Calculated properties

Formula  Symmetry  System  Functional  Remark  Result
LaY7O12  I212121  (111) surface, ending in 3 O over 3 O and 3 O, from the bulk band edges  DFT-r2SCAN  -  ionization potential 5.81 eV
orthorhombic SnCuSbS4  Imma  (011) facet, half a plane of Sn termination above Cu  DFT-r2SCAN  -  outer atoms move out from slab middle (Sn) -0.03 Å
monoclinic BiBa5Po4O15  C2/m  -  DFT-r2SCAN  -  states at Fermi level with spin-orbit coupling 0.08 per eV per atom
cubic BN  -  C-on-B substitution  DFT-HSE06  -  net spin moment (charge +1) 0 μB; net spin moment (charge -1) 0 μB
orthorhombic Sc6AsS4  Cmcm  (130) facet, half a plane of ScAs termination above Sc  DFT-r2SCAN  -  surface energy 0.79 J/m²
KYGeS4  P21  (10-1) surface, ending in Y over S, from the bulk band edges  r2SCAN+rVV10  -  ionization potential 5.60 eV
CdGa4As4Se  R3m  As on Se's site, in the growth that favours it most  r2SCAN with HSE06 band edges  -  formation energy with Fermi level in mid gap 0.38 eV
cubic spinel Ga2ZnO4  -  N-on-O substitution  r2SCAN with HSE06 band edges  -  transition level above valence band (0/-1) 2.08 eV; transition level below conduction band (0/-1) 2.31 eV
VWMo2  Fm-3m  (111) surface, ending in half a plane of V over Mo  DFT-r2SCAN  -  outer atoms move out from slab middle (V) -0.35 Å
ordered inverse spinel Ga2MgO4  P4122  Zn-on-Ga substitution, Wyckoff 4c, x = 0.25, y = 0.25, z = 0.38  r2SCAN with HSE06 band edges  further charges may be stable  emission width at 300 K (electron capture at charge 0) 0.67 eV
monoclinic La4N2Se3  C2/c  Se on the N site  DD-RSH-CAM  -  transition level above valence band (+1/0) 2.56 eV; transition level below conduction band (+1/0) 0.04 eV
orthorhombic Al2Ga2As2O9  Pbam  Mg-on-Al substitution  r2SCAN with HSE06 band edges  further charges may be stable  transition level above valence band (0/-1) 1.18 eV; transition level below conduction band (0/-1) 3.81 eV